Ra<sub>2</sub>Zr<sub>6</sub>N<sub>9</sub> in P2<sub>1</sub>/c, No. 14, (100) surface plane by DFT-r2SCAN → work function 2.6 eV
Cu<sub>16</sub>InB<sub>15</sub>S<sub>32</sub> in P-4, No. 81 by DFT-r2SCAN → magnetic moment 0.0 μB/atom
PdTi7Si16O48 in P1 by r²SCANh → magnetic moment 0.0 μB/atom
Cd2Al4Cr3Te12 in C2/m, (001) surface by r²SCAN+rVV10 → work function 4.6 eV
CsV3O8 in P21/m by r²SCAN+rVV10 → mean surface energy of the equilibrium shape 0.42 J/m², share of the equilibrium shape on its main form of face 32 %, flatness of the equilibrium shape 1.66, elongation of the equilibrium shape 1.01, sphericity of the equilibrium shape 0.89, formation energy of a 5 nm particle -2.527 eV per atom
ordered InAs<sub>0.6</sub>P<sub>0.4</sub> in C2, No. 5 by DFT-r2SCAN → density 5.23 g/cm³, energy above competing phases 3 meV/atom, cohesive energy 3.12 eV/atom
Cr<sub>8</sub>O<sub>21</sub> in P-1, No. 2 by r²SCAN+U → shear modulus 17 GPa, Young's modulus 43 GPa
Zn<sub>2</sub>Ga<sub>4</sub>Cr<sub>3</sub>Te<sub>12</sub> in C2/m, No. 12 by r²SCAN+rVV10 (remark: the magnetic order is undecided) → magnetic moment 0.5 μB/atom
alpha-CuInSe<sub>2</sub>, neutral vacant Cu site (Va<sub>Cu</sub>), Cu-rich by r²SCAN+rVV10 → formation energy 0.4 eV
chalcopyrite CuAlS<sub>2</sub> by r²SCAN+rVV10 → formation energy -1.0 eV/atom
Y6SiTe7 in P-1 by DFT-HSE06 → theoretical band gap 0.5 eV
half-Heusler LiMgSb in F-43m, (331) surface by r²SCAN+rVV10 → surface energy 0.7 J/m2